Computed values

## TaMoSe<sub>4</sub> (P-6m2), neutral antisite selenium on the molybdenum sublattice (SeMo), 24-atom cell, from the pure elements
PBE+D3(BJ) results
ΔE<sub>f</sub>: 4.43 eV

## MgCdZnS<sub>3</sub> (P3m1), neutral vacant zinc site (VZn), 24-atom cell, from the pure elements
PBEsol results
ΔE<sub>f</sub>: 4.21 eV

## BaPbNb2O6 (P4/mmm), neutral O vacancy (2-fold site), 40-atom cell, from the pure elements
PBEsol results
remark: doubtful
ΔE<sub>f</sub>: 4.40 eV

## TiNiSi<sub>4</sub> (R-3m), neutral vacant nickel site (VNi), 24-atom cell, from the pure elements
LDA results
remark: doubtful: it includes the strain energy of another functional's geometry
ΔE<sub>f</sub>: 2.26 eV